crystal & space group & system & theory & remark & surface formation energy [J/m^2] \\
\hline
rubidium ferrite & Pna2$_1$ & (110) surface plane & r²SCAN+U & - & 0.66 \\
ZnMn$_2$(PO$_4$)$_2$·H$_2$O & P2$_1$/c & (100) surface plane & r²SCAN+U & - & 0.61 \\
KBa2BiFe4O10 & P63mc & (10-10) surface & DFT-r2SCAN & may be polar & 1.06 \\
AlBe$_5$Ni$_{12}$Si$_6$ & P3 & (10$\bar{1}$1) surface plane, spin-paired calculation & DFT-r2SCAN & - & 2.28 \\
Hf$_{11}$N$_{12}$ & R$\bar{3}$m & (10$\bar{1}$1) surface plane & DFT-r2SCAN & - & 1.97 \\
Cr$_5$Si$_3$ & P6$_3$/mcm & (10$\bar{1}$0) surface plane & DFT-PBEsol & - & 2.68 \\
Nb2O3 & R-3 & (10-11) surface & DFT-r2SCAN & - & 0.93 \\
SnIr$_6$Sc & Fm$\bar{3}$m & (110) surface plane & DFT-r2SCAN & - & 2.18 \\
Sc$_2$MgNa$_2$Te$_5$ & P3m1 & (01$\bar{1}$2) surface plane & DFT-r2SCAN & - & 0.38 \\
G-phase Co$_{16}$Ti$_6$Si$_7$ & - & (110) surface plane & DFT-r2SCAN & - & 2.36 \\
Ni$_2$CoAc & R$\bar{3}$m & (0001) surface plane & DFT-PBEsol & - & 1.34 \\
sulfur & R$\bar{3}$ & (21$\bar{3}$1) surface plane & r²SCAN+D4 & - & 0.16 \\
NbFeTe$_2$ & Pmna & (010) surface plane & r²SCAN+rVV10 & - & 0.20 \\
Cr2Mn & P-3m1 & (01-12) surface & r²SCAN+rVV10 & - & 2.26 \\
NbTaO$_4$ & I4$_1$md & (211) surface plane & DFT-r2SCAN & - & 1.32 \\
GeSiH2 & P213 & (221) surface & DFT-r2SCAN & may be polar & 0.73 \\